Computed values

Compound; Symmetry; Case; Theory; Remark; Structural relaxation energy of the q = +1 state from the atomic positions of the q = 0 state [eV]; HR factor, q = +1, starting at the q = 0 geometry; Effective vibrational quantum ħΩ at charge +1 along the generalized coordinate Q between charge states +1 and 0 [meV]; Structural relaxation energy of the q = 0 state from the atomic positions of the q = +1 state [eV]; HR factor, q = 0, starting at the q = +1 geometry; Effective vibrational quantum ħΩ at charge 0 along the generalized coordinate Q between charge states +1 and 0 [meV]
diamond cubic Si; Fd-3m, No. 227; aluminum on a lattice site adjacent to an interstitial carbon atom, net spin moment: 0 μB for charge +1, 1 μB for charge 0, metastable defect configuration for charge +1; DD-r2SCAN; "the same atoms are lower as another defect; one charge would lose its carrier to a band; such values missed their lab check"; 0.06; 3.2; 19; 0.08; 3.6; 21